According to MGGAC, the point defect Pt_Y^{0} in strontium yttrium platinum phosphide SrYPt2P2 [P-3m1, no. 164] (24-atom cell) has a DOS near E_F (about ±0.4 eV) of 0.315 states/eV per atom. At the TASK level, a neutral Sc interstitial in ScTi2Al4 [I4/mmm] (28-atom cell) shows a DOS near E_F (about ±0.4 eV) of 0.644 states/eV per atom. At the r2SCAN level, the lanthanum palladium silicide LaPdSi [P63/mmc, no. 194] shows a DOS near E_F (about ±0.4 eV) of 0.719 states/eV per atom. According to r²SCAN+rVV10, the point defect V_Hf^{0} in hafnium cobalt nickel silicide Hf2CoNi3Si4 [P-4m2, no. 115] (40-atom cell) has a DOS near E_F (about ±0.4 eV) of 0.506 states/eV per atom, a spin polarization around the Fermi energy of 3.88 %, a net μ_spin per cell of 4.424 Bohr magnetons and a maximum spin magnetic moment on a single atom of 0.917 Bohr magnetons.